First-principles data

formula; space group; case; theory; remark; result
BrFe2P; No. 99; freestanding sheet, 2 monolayers; PBE+rVV10L; -; "density of states within about 0.2 eV of the Fermi level 0.657 states/eV per atom; spin polarisation near the Fermi level -13.77 %; largest spin moment on one atom 2.297 μB"
NiPdSi2; No. 31; -; r2SCAN; -; density of states within about 0.2 eV of the Fermi level 0.286 states/eV per atom
(11-20) AgAl2Ni surface; No. 160; t_film = 7.1 Å; r2SCAN; doubtful; density of states within about 0.2 eV of the Fermi level 0.670 states/eV per atom
(110) IrRu surface; No. 123; t_film = 11.4 Å; PBEsol; -; density of states within about 0.2 eV of the Fermi level 1.183 states/eV per atom
NbW2S5Se; Cm; sheet, 2 layers; rev-vdW-DF2; -; density of states within about 0.2 eV of the Fermi level 0.378 states/eV per atom
1T-Nb2CS2; P-3m1; sheet, 2 layers; PBE+D3(BJ); -; density of states within about 0.2 eV of the Fermi level 0.279 states/eV per atom
LaSr; -; film with its surfaces parallel to the (11-20) planes, thickness ≈ 8 Å, Ba substituted for the outermost Sr; PBE; -; density of states within about 0.2 eV of the Fermi level 1.880 states/eV per atom
(100) NbTa surface; No. 65; t_film = 9.8 Å; PBEsol; -; density of states within about 0.2 eV of the Fermi level 0.899 states/eV per atom
nickel trialuminide (NiAl3); No. 166; (11-20)-oriented surface, t_film = 4.2 Å; vdW-DF-cx; -; density of states within about 0.2 eV of the Fermi level 0.635 states/eV per atom
(100) AsNbSi surface; No. 129; t_film = 6.9 Å; PBE; -; density of states within about 0.2 eV of the Fermi level 0.598 states/eV per atom
(010) CuSc surface; No. 63; t_film = 14.8 Å; PBE; -; density of states within about 0.2 eV of the Fermi level 0.893 states/eV per atom
(11-20) HfN2Zr surface; No. 187; t_film = 4.7 Å; PBEsol; -; density of states within about 0.2 eV of the Fermi level 0.654 states/eV per atom